First-principles data

[r²SCAN+U] PbVP₂O₈ in C2/m: mean Bader atomic volume of lead = 21.7 Å^3, mean Bader atomic volume of vanadium = 6.8 Å^3, mean Bader atomic volume of phosphorus = 2.8 Å^3, mean Bader atomic volume of oxygen = 14.9 Å^3
[r²SCAN+rVV10] PaCa₂Cs₃S₆ in C2/m: 5p-projected electron count per Cs site in the occupied bands = 6.0, centroid of the occupied Cs 5p PDOS (E_VBM = 0) = -7.72 eV, 6d-projected electron count per Pa site in the occupied bands = 2.8, 5f-projected electron count per Pa site in the occupied bands = 1.7, centroid of the occupied Pa 5f PDOS (E_VBM = 0) = -0.61 eV, 3p-projected electron count per S site in the occupied bands = 5.0
[r²SCAN+U shifted to the HSE06 gap] HoCrO3 in Pnma (remark: 4f levels left out): threshold energy for direct absorption of 1 per micrometer = 4.67 eV, computed offset of the absorption onset above the band gap = 0.24 eV, threshold energy for direct absorption of 10 per micrometer = 5.28 eV, linear absorption coefficient (direct transitions, 589 nm) = 0.00 per μm, ideal solar conversion efficiency of a 0.5 micron thick PV cell without phonon-assisted absorption = 0.0 %
[DFT (r2SCAN)] La2Cd2AsPO2 in P4mm: formation energy relative to the convex hull = 5 meV per atom, cohesive energy = 4.74 eV per atom, density = 6.53 g/cm³
[r²SCAN shifted to the HSE06 gap] MoCsSbO₆ in Ima2: threshold energy for direct absorption of 1 per micrometer = 3.97 eV, computed offset of the absorption onset above the band gap = 0.09 eV, threshold energy for direct absorption of 10 per micrometer = 4.12 eV, linear absorption coefficient (direct transitions, 589 nm) = 0.00 per μm, ideal solar conversion efficiency of a 0.5 micron thick PV cell without phonon-assisted absorption = 0.0 %
[DFT (r2SCAN)] SnRh₃CaSi in P6̄m2: heat of formation = -0.7 eV per atom
[DFT (r2SCAN)] PtTbSi in Pnma: 400–700 nm absorption cross section per volume of a sphere in water in the small-particle limit = 18 μm²/μm³, 700–1350 nm absorption cross section per volume of a sphere in water in the small-particle limit = 7.7 μm²/μm³
[DFT (r2SCAN)] RhMgCa₂O₆ in C2/m: largest magnetic moment from the spin density integrated over an atomic sphere = 1.21 μB
[DFT (r2SCAN)] Ca2AgGa in Fm-3m: mean Bader atomic volume of calcium = 14.9 Å^3, mean Bader atomic volume of silver = 33.5 Å^3, mean Bader atomic volume of gallium = 35.4 Å^3
[DFT (r2SCAN)] Ru₄Ca₃Ge₄ in I4̄3m (remark: metallic, and in good metals electrons carry most of the heat): B/G = 2.52, vl = 5.35 km/s, shear wave velocity = 2.72 km/s, Debye-averaged speed of sound = 3.05 km/s, Debye temperature = 337 K, amorphous limit of the lattice thermal conductivity = 0.83 W/(m K)
[DFT (r2SCAN)] La3Ir2In3 in C2/m: ωp = 3.07 eV, root-mean-square Fermi velocity = 4.58 ×10⁵ m/s, product of resistivity and mean free path = 25.3 ×10⁻¹⁶ Ω m², ħω_p,min = 2.69 eV, ħω_p (max) = 3.60 eV, resistivity scaling figure of merit ρλ for the best axis = 19.2 ×10⁻¹⁶ Ω m²
[DFT (r2SCAN)] Ga₃Rh₂Mg in Cmmm: mean Bader atomic volume of magnesium = 7.3 Å^3, mean Bader atomic volume of rhodium = 23.2 Å^3, mean Bader atomic volume of gallium = 17.1 Å^3